Simulation summary

TiNb<sub>2</sub>Si<sub>5</sub>Ge (space group C2); optB86b-vdW (remark: doubtful: it includes the strain energy of another functional's geometry); energy of mixing from TiNb2Ge6 and TiNb2Si6 in the C222 structure 11.81 meV/atom